First-principles data

transition-state theory on optB88-vdW//r2SCAN+rVV10 gives dicarbonyl(methylcyclopentadienyl)(nitrosyl)molybdenum adsorbed on methyl-terminated amorphous SiO2 with residual OH (2.8 Si-CH3 and 1.4 OH per nm²), a model of SiOCH (A = 1.45 nm², P = 10 Pa) (remark: not checked against measurements; one patch of a glass that a learned potential made; the slab may have a lower form) a log₁₀ of the equilibrium fractional surface coverage of the undissociated molecule at 250 °C, reactions excluded of -5.5.